First-principles data

| crystal | symmetry | functional | result |
|---|---|---|---|
| Sc3TiN4 | No. 65 | DFT-r2SCAN | optical absorption per unit volume of a small spherical particle in water between 400 and 700 nm 6.7 μm²/μm³; optical absorption per unit volume of a small spherical particle in water between 700 and 1350 nm 24 μm²/μm³ |
| FrTaN2 | I-42d | DFT-r2SCAN | density-of-states mass of conduction electrons 0.74 m_0; NC (300 K) 1.6e+19 cm⁻³; energy separation to the next conduction band 0.00 eV; hole effective mass 0.59 m_0; hole DOS effective mass 4.4 m_0; VB effective density of states at room temperature 2.3e+20 cm⁻³ |